{"compound": "tetragonal spinel lithium manganese oxide", "system": "along: 1 1 0", "method": "DFT (r2SCAN)", "ideal tensile strength [GPa]": 23.8, "tensile strain at the peak stress [%]": 28}